Calculated properties

Formula  System  Method  Remark  Formation energy at the electrode's Fermi level (against F2 molecules and O2 molecules) [eV]
F on O's site in a stack of amorphous HfO2 between TiN(001) electrodes  2.0 Å from the electrode's outer plane at interface 1, at a site bonded to 2 Hf + 1 Ti, 8.6×10¹³ per cm²  HSE  one site in one model; not checked against measurements  0.57